LaBiS3 (P21/m), 300 K | r2SCAN+rVV10 | median phonon mean free path for heat conduction 19 nm | median group velocity of heat-carrying phonons 1.9 km s⁻¹ | thermal-conductivity-weighted median phonon lifetime 9.8 ps